DFT results

Task: estimate the r2SCAN meta-GGA result for Al1 Au1 Dy1 (No. 62).
Answer: hyperbolic bandwidth 0.00 eV and mean imaginary dielectric constant ε₂ due to interband transitions at wavelengths of 800 to 2500 nm 33

Task: estimate the r2SCAN meta-GGA result for Ca2InGa2 (C2/m).
Answer: hyperbolic bandwidth 0.00 eV and mean imaginary dielectric constant ε₂ due to interband transitions at wavelengths of 800 to 2500 nm 24

Task: estimate the r2SCAN meta-GGA result for Ga4 Pd1 Pt1 Y2 (No. 38).
Answer: hyperbolic bandwidth 0.00 eV and mean imaginary dielectric constant ε₂ due to interband transitions at wavelengths of 800 to 2500 nm 26

Task: estimate the r2SCAN meta-GGA result for Au4 Ca1 In1 Sc2 (No. 166).
Answer: hyperbolic bandwidth 0.00 eV and mean imaginary dielectric constant ε₂ due to interband transitions at wavelengths of 800 to 2500 nm 52

Task: estimate the r2SCAN+rVV10 result for As3 Ca2 La4 N2 (No. 139).
Answer: hyperbolic bandwidth 0.46 eV and mean imaginary dielectric constant ε₂ due to interband transitions at wavelengths of 800 to 2500 nm 1.0

Task: estimate the r2SCAN meta-GGA result for Cu1 V2 Zn1 (No. 51).
Answer: hyperbolic bandwidth 0.00 eV and mean imaginary dielectric constant ε₂ due to interband transitions at wavelengths of 800 to 2500 nm 45

Task: estimate the r2SCAN meta-GGA result for Cu1 Ga4 Mg2 Pd1 (No. 38).
Answer: hyperbolic bandwidth 0.00 eV and mean imaginary dielectric constant ε₂ due to interband transitions at wavelengths of 800 to 2500 nm 48

Task: estimate the r2SCAN meta-GGA result for Al5 Cu7 Zr1 (No. 44).
Answer: hyperbolic bandwidth 0.00 eV and mean imaginary dielectric constant ε₂ due to interband transitions at wavelengths of 800 to 2500 nm 42